gaseous GaF2Br by HSE06-D3(BJ)//r2SCAN+rVV10 (remark: only r2SCAN+rVV10 has a lab check's verdict) → dimerisation energy (per dimer, negative if bound) -1.63 eV
gaseous InF2Cl by RPBE//r2SCAN+rVV10 (remark: only r2SCAN+rVV10 has a lab check's verdict) → dimerisation energy (per dimer, negative if bound) -1.44 eV
gaseous AlF2Cl by HSE06-D3(BJ)//r2SCAN+rVV10 (remark: only r2SCAN+rVV10 has a lab check's verdict) → dimerisation energy (per dimer, negative if bound) -2.05 eV